Q: What does DFT (PBEsol) give for V2WSi2 (P4/mbm)?
A: The elastic constant C33 is 296.9 GPa, the elastic constant C44 is 138.3 GPa, the Poisson's ratio (Hill average) is 0.273, the longitudinal speed of sound in a polycrystal is 6.681 km/s, the transverse speed of sound in a polycrystal is 3.736 km/s and the elastic Debye temperature is 523.6 K.

Q: What does r2SCAN+SOC give for a Cu_Ti center in C15 Co2Ti (Fd-3m) (1 out of 8)?
A: The density of states within about 0.4 eV of the Fermi level is 1.318 states/eV per atom.

Q: What does MACE-MPA-0 (machine-learned potential) give for a (100)-oriented BiGePd surface (C2/m) (17.5 Å thin film)?
A: The surface energy is 0.44 J/m².

Task: estimate the hybrid DFT (HSE06) result for AgAlSe4Sn (I-4).
Answer: computed widest gap near the Fermi level 2.154 eV and computed gap between filled and empty levels 2.154 eV
Experiment gives AgAlSe4Sn (tetragonal) a band gap of 1.85 eV.

Q: What does DFT (PBEsol) give for the (010) surface of YBiO4 (C2/c) (16.6 Å film)?
A: The computed band gap is 0.78 eV.

Q: What does DFT (r2SCAN) give for Cu substituting for Mg in Mg2SnGeN4 (Pmn21) (1 in 8)?
A: The net spin moment of the cell is 1 μB and the largest spin moment on one atom is 0.530 μB.

Q: What does DFT (PBEsol) give for Si substituting for Ge (site 3 of 3) in Sr2Pt3AgGe4 (C222) (1 in 12)?
A: The density of states within about 0.4 eV of the Fermi level is 0.452 states/eV per atom.

Q: What does DFT (r2SCAN) give for the (11-20) surface of Ag2ZrCl6 (R-3) (9.9 Å film)?
A: The ionization potential is 7.15 eV.

Task: estimate the DFT (PBEsol) result for a (010)-oriented AgAlCu surface (P21/m) (8.8 Å thin film).
Answer: work function 4.67 eV

Task: estimate the rev-vdW-DF2 result for the (001) surface of Zr4Ag (I4/mmm) (10.6 Å film) (remark: doubtful: it includes the strain energy of another functional's geometry).
Answer: surface energy 1.59 J/m²

Q: What does hybrid DFT (HSE06) give for a Pt_Mn center in CuMn2Se4 (I41/amd) (1 out of 8)?
A: The net spin moment of the cell is 25 μB and the largest spin moment on one atom is 4.160 μB.

Q: What does PBEsol+DMFT give for a (10-10)-oriented Cu2Ni7 surface (P-62m) (5.9 Å thin film)?
A: The largest lasting moment of a d shell in the paramagnet is 0.540 μB, the largest instantaneous moment of a d shell is 1.032 μB and the mass enhancement of the quasiparticles is 3.120.